First-principles data

r²SCAN gives niobium iron silicide (Nb3Fe3Si2) [R-3m, rhombohedral] an average energy of a set of vacancies of 2.01 eV.

r²SCAN predicts that Heusler Ni2LiGe has an E_f of -0.33 eV atom⁻¹.

r²SCAN gives the Lu-Ag-Ga compound Lu2AgGa [Fm-3m, cubic] a cell volume per atom of 21.6 Å³ per atom.

r²SCAN predicts that Mg2V2O7 [P-1] has an E_f of -2.77 eV atom⁻¹. Experiment gives it a formation enthalpy of -2835.9 kJ/mol, or -2.672 eV/atom (triclinic, 298 K).

r2SCAN+rVV10 gives the (110) surface plane of orthorhombic silicon disulfide an E_vac − E_VBM of 6.47 eV.

HSE06 gives As4S30 [R3, rhombohedral] a calculated electronic band gap of 3.44 eV.

r²SCAN predicts that Nd8SiO32As7 [I222, orthorhombic] has an E_f of -2.62 eV atom⁻¹.

r2SCAN+rVV10 predicts that lanthanum protactinium carbide (LaPa3C4) [P4/mmm, tetragonal] has a calculated electronic band gap of 0.00 eV.

r2SCAN+rVV10 gives potassium lead scandium oxide (KPb5ScO12) [Cm, monoclinic] an E_f of -1.46 eV atom⁻¹.

PET-OMat corrected by r2SCAN, by classical dynamics gives copper selenide (Cu3Se2) [Imma, orthorhombic] (element: Cu, temperature: 600, vacancies: 0) (remark: from simulated cells that differ widely) a log₁₀ of the 600 K Cu self-diffusivity D* (defect-free lattice, may be an upper limit) of -6.85 log₁₀ of cm²/s.

r²SCAN predicts that the (331) surface plane of ordered RuGa0.5Al0.5 [Fm-3m, cubic] has a surface formation energy of 2.43 J/m^2.

RPBE predicts that the (11-20) surface plane of copper oxide (Cu3O2) [R-3m, rhombohedral] (remark: relaxed again to a c axis 8% longer than its try's) has an oxygen adsorption energy calculated with the RPBE functional of 3.06 eV.

r2SCAN+rVV10 gives the (11-20) surface plane of platinum indium phosphide (Pt3In2P2) [R-3m, rhombohedral] a workfunction of 5.01 eV.

r2SCAN+rVV10 gives Al7Sb3Te7 [R3, rhombohedral] a net magnetization of 0.00 Bohr magnetons per atom.

r2SCANh gives the V-Fe-Os-Al compound VFeOsAl [F-43m, cubic] a net magnetization of 0.00 Bohr magnetons per atom.

r2SCAN+rVV10 predicts that Sr3LaO4 [P4/mmm] has an E_f of -3.03 eV atom⁻¹.